Calculated properties

Calculations on an O atom (neighbours Ga at 1.95 Å (which has 4 O), Ga at 2.00 Å (4 O), In at 2.07 Å (4 O), Zn at 2.11 Å (5 O); 2.44 Å from the defect) at an O vacancy (charge +2; the missing O was bonded to 2 In, 1 Ga and 1 Zn; nearest metals Zn at 2.0 Å, In at 2.4 Å, Ga at 2.6 Å, In at 2.8 Å and Zn at 3.2 Å) in amorphous InGaZnO4 (cooled at 3 K/ps) with LAK on r2SCAN geometries (remark: such values missed their lab check; a learned potential made the glass) yield a ¹⁷O quadrupolar coupling constant C_Q of -2.90 MHz and a quadrupolar asymmetry of 0.67.